First-principles data

Q: What does r²SCAN+rVV10 shifted to the HSE06 gap give for CsRb3Au6S5 (P31m, trigonal)?
A: The refractive index at 589 nm (E ⊥ c) is 2.41 and the refractive index along the c axis at 589 nm is 2.24.

Q: What does r²SCAN give for AuSn2P (R3m)?
A: The calculated energy gap including spin-orbit interaction is 0.00 eV.